Calculated properties

Q: What does DFT-r2SCAN give for PtTlH4 (C2/c, No. 15)?
A: The reflectance at 450 nm is 24 %, the reflectance at 550 nm is 22 %, the reflectance at 633 nm is 23 % and the reflectance at 650 nm is 23 %.

Q: What does DFT-r2SCAN give for Ca3Au2As (P-3m1, No. 164)?
A: The reflectance at 450 nm is 53 %, the reflectance at 550 nm is 55 %, the reflectance at 633 nm is 49 % and the reflectance at 650 nm is 47 %.

Task: estimate the DFT-r2SCAN result for Cr5Si3 (I4/mcm, No. 140).
Answer: reflectance at 450 nm 50 %, reflectance at 550 nm 52 %, reflectance at 633 nm 55 % and reflectance at 650 nm 56 %

Task: estimate the DFT-r2SCAN result for LaRuIrGa2 (I-4m2).
Answer: reflectance at 450 nm 44 %, reflectance at 550 nm 53 %, reflectance at 633 nm 54 % and reflectance at 650 nm 54 %

Task: estimate the r2SCAN+U result for CaNiO3 (R-3c, No. 167).
Answer: reflectance at 450 nm 42 %, reflectance at 550 nm 36 %, reflectance at 633 nm 35 % and reflectance at 650 nm 36 %

Q: What does DFT-r2SCAN give for Ti3Te (Pm-3m, No. 221)?
A: The reflectance at 450 nm is 50 %, the reflectance at 550 nm is 57 %, the reflectance at 633 nm is 57 % and the reflectance at 650 nm is 58 %.

Task: estimate the DFT-r2SCAN result for Ti2Pd8Ge (Immm).
Answer: reflectance at 450 nm 60 %, reflectance at 550 nm 59 %, reflectance at 633 nm 57 % and reflectance at 650 nm 56 %

Q: What does DFT-r2SCAN give for Ca5Ag2Al (I4/mcm, No. 140)?
A: The reflectance at 450 nm is 69 %, the reflectance at 550 nm is 70 %, the reflectance at 633 nm is 71 % and the reflectance at 650 nm is 71 %.

Task: estimate the DFT-r2SCAN result for CaRh4B (P6/mmm, No. 191).
Answer: reflectance at 450 nm 61 %, reflectance at 550 nm 59 %, reflectance at 633 nm 64 % and reflectance at 650 nm 64 %

Task: estimate the DFT-r2SCAN result for EuRu2As2 (I4/mmm, No. 139).
Answer: reflectance at 450 nm 47 %, reflectance at 550 nm 45 %, reflectance at 633 nm 45 % and reflectance at 650 nm 45 %

Q: What does DFT-r2SCAN give for Ba2MgZn3 (Cmcm, No. 63)?
A: The reflectance at 450 nm is 52 %, the reflectance at 550 nm is 59 %, the reflectance at 633 nm is 56 % and the reflectance at 650 nm is 56 %.

Q: What does DFT-r2SCAN give for FeNi2 (I41/amd, No. 141)?
A: The reflectance at 450 nm is 64 %, the reflectance at 550 nm is 65 %, the reflectance at 633 nm is 64 % and the reflectance at 650 nm is 64 %.

Task: estimate the DFT-r2SCAN result for Sr2Pd3 (Immm, No. 71).
Answer: reflectance at 450 nm 47 %, reflectance at 550 nm 47 %, reflectance at 633 nm 45 % and reflectance at 650 nm 45 %

Task: estimate the DFT-r2SCAN result for Sr2Pt6Ge3 (P-62m, No. 189).
Answer: reflectance at 450 nm 49 %, reflectance at 550 nm 50 %, reflectance at 633 nm 50 % and reflectance at 650 nm 50 %

Q: What does r2SCAN+rVV10 give for La4RhPSe2 (P2/m, No. 10)?
A: The reflectance at 450 nm is 36 %, the reflectance at 550 nm is 34 %, the reflectance at 633 nm is 33 % and the reflectance at 650 nm is 33 %.

Task: estimate the r2SCAN+rVV10 result for C14H16AuS6 (P-1, No. 2).
Answer: reflectance at 450 nm 16 %, reflectance at 550 nm 13 %, reflectance at 633 nm 12 % and reflectance at 650 nm 11 %

Q: What does DFT-r2SCAN give for CuZnSeS (R3m, No. 160)?
A: The reflectance at 450 nm is 9 %, the reflectance at 550 nm is 4 %, the reflectance at 633 nm is 11 % and the reflectance at 650 nm is 20 %.

Q: What does DFT-r2SCAN give for Sc2Pt4GaAl (P-3m1)?
A: The reflectance at 450 nm is 45 %, the reflectance at 550 nm is 44 %, the reflectance at 633 nm is 49 % and the reflectance at 650 nm is 50 %.

Q: What does DFT-r2SCAN give for Y2Cu3Ga (Fmmm, No. 69)?
A: The reflectance at 450 nm is 41 %, the reflectance at 550 nm is 70 %, the reflectance at 633 nm is 75 % and the reflectance at 650 nm is 76 %.

Q: What does DFT-r2SCAN give for HfTa2Ru (Immm)?
A: The reflectance at 450 nm is 59 %, the reflectance at 550 nm is 59 %, the reflectance at 633 nm is 58 % and the reflectance at 650 nm is 58 %.

Q: What does DFT-r2SCAN give for VCoB2 (Pnma, No. 62)?
A: The reflectance at 450 nm is 48 %, the reflectance at 550 nm is 53 %, the reflectance at 633 nm is 56 % and the reflectance at 650 nm is 56 %.

Q: What does DFT-r2SCAN give for Ca2LaAl (P4mm, No. 99)?
A: The reflectance at 450 nm is 60 %, the reflectance at 550 nm is 54 %, the reflectance at 633 nm is 65 % and the reflectance at 650 nm is 66 %.

Q: What does DFT-r2SCAN give for CaLa3Zn3 (Cmmm, No. 65)?
A: The reflectance at 450 nm is 61 %, the reflectance at 550 nm is 65 %, the reflectance at 633 nm is 65 % and the reflectance at 650 nm is 65 %.

Q: What does DFT-r2SCAN give for Ag5Au6Al (Cmmm, No. 65)?
A: The reflectance at 450 nm is 51 %, the reflectance at 550 nm is 77 %, the reflectance at 633 nm is 88 % and the reflectance at 650 nm is 89 %.

Q: What does DFT-r2SCAN give for La4RhSn (C2/c, No. 15)?
A: The reflectance at 450 nm is 49 %, the reflectance at 550 nm is 53 %, the reflectance at 633 nm is 56 % and the reflectance at 650 nm is 56 %.

Task: estimate the DFT-r2SCAN result for CaTa4S8 (P63/mmc, No. 194).
Answer: reflectance at 450 nm 29 %, reflectance at 550 nm 28 %, reflectance at 633 nm 27 % and reflectance at 650 nm 26 %

Task: estimate the DFT-r2SCAN result for Sr2IrZn3 (Fmmm, No. 69).
Answer: reflectance at 450 nm 52 %, reflectance at 550 nm 47 %, reflectance at 633 nm 48 % and reflectance at 650 nm 50 %

Q: What does DFT-r2SCAN give for PrRh2Ge2 (I4/mmm, No. 139)?
A: The reflectance at 450 nm is 42 %, the reflectance at 550 nm is 44 %, the reflectance at 633 nm is 50 % and the reflectance at 650 nm is 51 %.

Task: estimate the DFT-r2SCAN result for Ag6Zn12Al (R-3, No. 148).
Answer: reflectance at 450 nm 75 %, reflectance at 550 nm 76 %, reflectance at 633 nm 77 % and reflectance at 650 nm 77 %

Task: estimate the DFT-r2SCAN result for Pd3Pt2In4 (C2/m, No. 12).
Answer: reflectance at 450 nm 44 %, reflectance at 550 nm 47 %, reflectance at 633 nm 56 % and reflectance at 650 nm 59 %

Q: What does DFT-r2SCAN give for La2RuPN (P4/nmm, No. 129)?
A: The reflectance at 450 nm is 37 %, the reflectance at 550 nm is 40 %, the reflectance at 633 nm is 40 % and the reflectance at 650 nm is 38 %.

Task: estimate the DFT-r2SCAN result for HfAl2Si (Cmcm, No. 63).
Answer: reflectance at 450 nm 61 %, reflectance at 550 nm 63 %, reflectance at 633 nm 64 % and reflectance at 650 nm 64 %